Simulation summary

| Compound | Case | Method | Remark | Molecular adsorption energy, E(surface + molecule) − E(surface) − E(molecule) [eV] |
|---|---|---|---|---|
| non-crystalline SiO2 with 4.1 surface OH groups per square nanometer | HfCl4 adsorbed on a full inhibitor layer of (dimethylamino)trimethylsilane (bound by SiMe3(NMe2) + H* → SiC3H9* + C2H7N; 2.8 per nm²), 1.45 nm² cell | ωB97M-V//r2SCAN+rVV10 | not checked against measurements; one patch of a glass that a learned potential made; the slab has a lower form | -0.62 |
| β-Si3N4(0001) with surface group densities of 6.0 nm⁻² (OH) and 6.0 nm⁻² (NH) | MoCl5 adsorbed, 1.50 nm² cell | rev-vdW-DF2//r2SCAN+rVV10 | not checked against measurements; includes a surface proton's move; the slab has a lower form | -1.35 |
| bare Ru(0001) slab | bis(ethylcyclopentadienyl)ruthenium adsorbed on a full inhibitor layer of acetic acid (bound by AcOH → C2H3O2* + ½ H2; 7.6 per nm²), 1.57 nm² cell | optB88-vdW//r2SCAN+rVV10 | not checked against measurements | -0.63 |
| bare W(110) slab | tetrakis(dimethylamido)hafnium adsorbed on a full inhibitor layer of 2,2,6,6-tetramethyl-3,5-heptanedione (enol) (bound by Hthd → C11H19O2* + ½ H2; 1.3 per nm²), 1.48 nm² cell | rev-vdW-DF2//r2SCAN+rVV10 | not checked against measurements | -0.72 |
| bare Mo(110) slab | TaCl5 adsorbed on a full inhibitor layer of (dimethylamino)trimethylsilane (bound by SiMe3(NMe2) → SiC5H14N* + ½ H2; 2.0 per nm²), less one molecule per cell,, 1.54 nm² cell | optB88-vdW//r2SCAN+rVV10 | not checked against measurements | -4.46 |
| non-crystalline HfO2 with 6.7 surface OH groups per square nanometer | tetrakis(dimethylamido)hafnium adsorbed on a full inhibitor layer of (diethylamino)trimethylsilane (bound by SiMe3(NEt2) + H* → SiC3H9* + C4H11N; 2.5 per nm²), 1.19 nm² cell | r2SCAN+rVV10 | not checked against measurements; one patch of a glass that a learned potential made | -0.88 |
| amorphous MoO3 with 4.1 OH per nm² (a model of molybdenum's native oxide) | MoOF4 adsorbed, 1.46 nm² cell | optB88-vdW//r2SCAN+rVV10 | not checked against measurements; one patch of a glass that a learned potential made | -1.00 |
| amorphous TiO2 with 4.1 OH per nm² | tetrakis(dimethylamido)hafnium adsorbed on a full inhibitor layer of (dimethylamino)trimethylsilane (bound by SiMe3(NMe2) + H* → SiC3H9* + C2H7N; 3.4 per nm²), 1.46 nm² cell | HSE06-D3(BJ)//r2SCAN+rVV10 | not checked against measurements; one patch of a glass that a learned potential made | -0.71 |
| amorphous Al2O3 with 7.2 OH per nm² | Mo(CO)6 adsorbed on a full inhibitor layer of pivalic acid (bound by tBuCOOH + OH* → C5H9O2* + H2O; 3.6 per nm²), less one molecule per cell,, 1.11 nm² cell | optB88-vdW//r2SCAN+rVV10 | not checked against measurements; one patch of a glass that a learned potential made; the slab has a lower form | -0.70 |
| bare TiN(100) slab | tetrakis(dimethylamido)hafnium adsorbed on a full inhibitor layer of pyridine (bound by pyridine → C5H4N* + ½ H2; 4.5 per nm²), 1.78 nm² cell | r2SCAN+rVV10 | not checked against measurements | -0.68 |
| bare Cu(111) | tricarbonyl(trimethylenemethane)ruthenium adsorbed on a full inhibitor layer of hexafluoroacetylacetone (enol) (bound by Hhfac → C5HO2F6* + ½ H2; 2.7 per nm²), less one molecule per cell,, 1.48 nm² cell | rev-vdW-DF2//r2SCAN+rVV10 | not checked against measurements; the inhibitors move aside, over an unknown barrier | -0.55 |
| a-Si2N2O (NH2: 1.7 nm⁻², OH: 3.4 nm⁻², NH: 3.4 nm⁻²) | Mo(CO)6 adsorbed, 1.18 nm² cell | HSE06-D3(BJ)//r2SCAN+rVV10 | not checked against measurements; one patch of a glass that a learned potential made; the slab has a lower form | -0.70 |